DFT results

1. SiCl3 (R-3), at 0.5 GPa: HSE06+D3 a-axis length 6.232 Å, c-axis lattice parameter 20.78 Å, calculated density 1.917 g cm⁻³, nearest-neighbor distance averaged over all atoms 2.025 Å, shortest Cl–neighbor distance in the first coordination shell 2.025 Å, longest Cl bond length in the first coordination shell 2.025 Å
2. Al3 Pt2 (P63/mmc), at p = 3 GPa: LDA N(E) within ~0.2 eV of EF 0.401 states/eV per atom